Computed values

According to DFT (r2SCAN), W2B (101) in I4/mcm (slab thickness = 9.0 Å) has an E_vac − EF of 4.35 eV.
According to RPBE+D3, anti-ThCr2Si2-type La2BiO2 (100) (slab thickness = 8.2 Å) has an E_vac − EF of 2.72 eV.
At the DFT (PBE) level, Pd5Ni (10-10) in P-3m1 (slab thickness = 9.6 Å) shows an E_vac − EF of 4.93 eV.
At the DFT (PBE) level, ordered TiSi0.5Ge0.5 (010) in C2/m (slab thickness = 5.5 Å) shows an E_vac − EF of 4.08 eV.
According to DFT (PBE), a 2D sheet of 3R-NbS2 in R3m (2 ML) has an E_vac − EF of 6.07 eV.
At the DFT (PBE) level, BeGePAs (11-20) in R3m (slab thickness = 5.7 Å) shows an E_vac − EF of 5.39 eV.
According to DFT (r2SCAN), the (001) surface of NbPS in Immm (12.0 Å film) has an E_vac − EF of 5.16 eV.
At the r2SCAN+D3(BJ) level, a 2D sheet of C shows an E_vac − EF of 4.28 eV.
According to DFT (PBEsol), Y2Sc2Si3 (11-20) in P-6m2 (slab thickness = 11.8 Å) has an E_vac − EF of 3.78 eV.
As measured, the (111) surface of W (Im-3m) has a work function of 4.6 eV ((111) face, clean substrate before CO adsorption). According to RPBE, W (111) (slab thickness = 12.9 Å) has an E_vac − EF of 3.99 eV.
At the DFT (r2SCAN) level, a (111) film of Cu (about 10 Å thick) shows an E_vac − EF of 4.84 eV.
At the vdW-DF-cx level, a (111) thin film of Au (ca. 12 Å thick, outermost gold exchanged for silver) (remark: doubtful) shows an E_vac − EF of 4.74 eV.
According to DFT (PBE), the (111) surface of HfRh3 in Pm-3m (9.1 Å film) has an E_vac − EF of 4.60 eV.
At the DFT (LDA) level, a sheet of ZrTe2 in P-3m1 (2 layers) shows an E_vac − EF of 5.17 eV.
According to DFT (PBEsol), rock-salt YSb (001) in Fm-3m (slab thickness = 15.3 Å) has an E_vac − EF of 4.13 eV.
According to DFT (LDA), B5N2P3 (010) in Imm2 (slab thickness = 7.4 Å) has an E_vac − EF of 5.73 eV.
Experiment gives Ti (hcp, P63/mmc) a work function of 4.33 eV. According to DFT (PBE), face-centered cubic Ti (110) (slab thickness = 18.6 Å) has an E_vac − EF of 3.36 eV.
At the DFT (PBE) level, a neutral Te antisite on the Sb site in a sheet of Sb2Te3 (35-site supercell) shows an E_vac − EF of 4.19 eV.
At the DFT (PBEsol) level, NbCoPb (110) in F-43m (slab thickness = 4.2 Å) shows an E_vac − EF of 4.22 eV.
According to DFT (r2SCAN), WTiSi2 (010) in P-6m2 (slab thickness = 8.9 Å) has an E_vac − EF of 3.85 eV.
At the DFT (PBEsol) level, TiAl (100) in P4/nmm (slab thickness = 7.0 Å) shows an E_vac − EF of 3.58 eV.
According to r2SCAN+rVV10, NiAl3 (11-20) in R-3m (slab thickness = 5.7 Å) has an E_vac − EF of 4.40 eV.
At the optB88-vdW level, W3Mo4 (110) in C2/m (slab thickness = 12.9 Å) shows an E_vac − EF of 4.59 eV.
According to DFT (PBEsol), ordered NiGe0.5Si0.5 (010) in Pmn21 (slab thickness = 15.8 Å) has an E_vac − EF of 4.71 eV.
In the lab, PtSi (Pnma) shows a work function of 5.4 eV (300 K). At the DFT (PBEsol) level, the (100) surface of orthorhombic PtSi in Pnma (5.6 Å film) shows an E_vac − EF of 5.13 eV.
According to DFT (LDA), a sheet of HfTaTe4 in P2/m (2 layers) has an E_vac − EF of 4.77 eV.
According to DFT (PBEsol), YCu2 (100) in Imma (slab thickness = 4.2 Å) has an E_vac − EF of 3.72 eV.
At the DFT (PBEsol) level, RuNiSi2 (110) in P4/mmm (slab thickness = 6.2 Å) shows an E_vac − EF of 4.80 eV.
At the DFT (PBE) level, LiTiO2 (100) in I41/amd (slab thickness = 8.1 Å) shows an E_vac − EF of 2.14 eV.
According to DFT (PBE), TiNbC (11-20) in P3m1 (slab thickness = 4.6 Å) has an E_vac − EF of 3.47 eV.
At the revPBE level, the (110) surface of TiCo2Al2 in I4mm (7.9 Å film) shows an E_vac − EF of 4.15 eV.
At the DFT (r2SCAN) level, HgPb2Sn (010) in Cm (slab thickness = 6.8 Å) shows an E_vac − EF of 3.79 eV.